First-principles data

We ran HSE06 on r2SCAN geometries on an O atom (bonded to 1 Ga and 3 Zn; 2.50 Å from the defect) at interstitial H (charge +1; as a hydroxyl; nearest metals Ga at 2.5 Å, Ga at 2.6 Å, Ga at 2.7 Å, In at 2.8 Å and Zn at 2.8 Å) in a-InGaZnO₄ (cooling rate 270 K/ps) (remark: such values missed their lab check; a learned potential made the glass) and found that its ¹⁷O C_Q is 5.21 MHz.